DFT results

Within r²SCAN, ScAl₂Si (I4/mmm) is found to have an interband ε_2 at 3 eV of 23 and an interband ε_2 at 5 eV of 9.3.
Y6AgGa5 (Cmmm) was studied in r²SCAN, where its interband ε_2 at 3 eV equals 14 and its interband ε_2 at 5 eV equals 5.6.
Li₂MgHg₃ (P4/mmm) was studied in r²SCAN, where its interband ε_2 at 3 eV equals 3.6 and its interband ε_2 at 5 eV equals 2.1.
In₅Bi₂Te (Cm) was studied in r2SCAN+rVV10, where its interband ε_2 at 0.5 eV equals 95, its interband ε_2 at 0.75 eV equals 55, its interband ε_2 at 1 eV equals 44, its interband ε_2 at 1.25 eV equals 43, its interband ε_2 at 1.5 eV equals 43 and its interband ε_2 at 2 eV equals 31.
Y₃Rh₇Si₄ (C2/m) was studied in r²SCAN, where its interband ε_2 at 0.5 eV equals 83, its interband ε_2 at 0.75 eV equals 53, its interband ε_2 at 1 eV equals 35, its interband ε_2 at 1.25 eV equals 30, its interband ε_2 at 1.5 eV equals 28 and its interband ε_2 at 2 eV equals 22.
TbNiGa (Pnma) was studied in r²SCAN, where its interband ε_2 at 3 eV equals 12 and its interband ε_2 at 5 eV equals 7.2.
Within r²SCAN, Zr₃IrS (Cmcm) is found to have an interband ε_2 at 0.5 eV of 52, an interband ε_2 at 0.75 eV of 48, an interband ε_2 at 1 eV of 35, an interband ε_2 at 1.25 eV of 30, an interband ε_2 at 1.5 eV of 28 and an interband ε_2 at 2 eV of 21.
Within r²SCAN, Heusler NdAu₂In is found to have an interband ε_2 at 3 eV of 8.2 and an interband ε_2 at 5 eV of 6.3.
LaAg₃Ga (Cmcm) was studied in r²SCAN, where its interband ε_2 at 0.5 eV equals 93, its interband ε_2 at 0.75 eV equals 56, its interband ε_2 at 1 eV equals 41, its interband ε_2 at 1.25 eV equals 27, its interband ε_2 at 1.5 eV equals 18 and its interband ε_2 at 2 eV equals 13.
Within r²SCAN, BaCuIn₂Sn (I4mm) is found to have an interband ε_2 at 0.5 eV of 31, an interband ε_2 at 0.75 eV of 19, an interband ε_2 at 1 eV of 13, an interband ε_2 at 1.25 eV of 20, an interband ε_2 at 1.5 eV of 23 and an interband ε_2 at 2 eV of 26.
Within r²SCAN, Zn4GaAl5 (C2/m) is found to have an interband ε_2 at 0.5 eV of 108, an interband ε_2 at 0.75 eV of 61, an interband ε_2 at 1 eV of 46, an interband ε_2 at 1.25 eV of 35, an interband ε_2 at 1.5 eV of 25 and an interband ε_2 at 2 eV of 16.
Mg15Si (P-6m2) was studied in r²SCAN, where its interband ε_2 at 0.5 eV equals 151, its interband ε_2 at 0.75 eV equals 112, its interband ε_2 at 1 eV equals 81, its interband ε_2 at 1.25 eV equals 50, its interband ε_2 at 1.5 eV equals 31 and its interband ε_2 at 2 eV equals 14.
Sm₃Ru (Pnma) was studied in r²SCAN, where its interband ε_2 at 3 eV equals 16 and its interband ε_2 at 5 eV equals 4.8.
Ca2Cu4GaGe3 (P-4m2) was studied in r²SCAN, where its interband ε_2 at 3 eV equals 7.5 and its interband ε_2 at 5 eV equals 7.5.
Ti2Pd3In2 (R-3m) was studied in r²SCAN, where its interband ε_2 at 0.5 eV equals 69, its interband ε_2 at 0.75 eV equals 41, its interband ε_2 at 1 eV equals 35, its interband ε_2 at 1.25 eV equals 27, its interband ε_2 at 1.5 eV equals 27 and its interband ε_2 at 2 eV equals 21.
SrCaAl₂ (Amm2) was studied in r²SCAN, where its interband ε_2 at 0.5 eV equals 25, its interband ε_2 at 0.75 eV equals 21, its interband ε_2 at 1 eV equals 23, its interband ε_2 at 1.25 eV equals 23, its interband ε_2 at 1.5 eV equals 16 and its interband ε_2 at 2 eV equals 13.